First-principles data

## Ga3AlN3P (R3m), -1% biaxial strain in the (0001) plane
PBEsol results
remark: doubtful: the gap is so narrow that the bands may be crossed or inverted
calculated lowest direct bandgap: 0.113 eV

## Hf₅MoCo₄ (P4/mmm)
PET-OMat-S (machine-learned potential) results
ΔE_f: -0.33 eV/atom

## Y2Zr2S7 (C2/m)
HSE06 results
calculated band-gap energy: 2.57 eV

## Mn₄Fe₅Si₃ (Imm2)
r2SCAN results
crystallographic density D_x: 6.749 g/cm^3
mean nearest-neighbour distance: 2.474 angstrom
lattice constant a: 4.071 angstrom
lattice parameter b: 12.21 angstrom
c-axis lattice parameter: 5.772 angstrom
mean Mn-site bond distance (CN = 8): 2.503 angstrom